1. pristine Co(0001), surface Co atom (bonded to 9 Co, and to C of the adsorbate; level with the adsorbate-free surface's top heavy atom; one of 2 alike) beside reacted EtI (split into C2H5 (on Co) and I (on Co)), adsorbate coverage of 1.19 per nm²: r2SCAN+rVV10 (remark: other products may be lower) d_min(Co–Co) 2.42 Å, upper end of the Co–Co bond-length range 2.50 Å, bond length between surface Co and adsorbate C 2.17 Å
2. the gas-phase dissociative ionization e⁻ + S(OH)2 → S(OH)⁺ + OH + 2 e⁻: B2GP-PLYP-D3(BJ)//ωB97X-D3(BJ) (remark: not checked against measurements) thermochemical threshold at 0 K 12.39 eV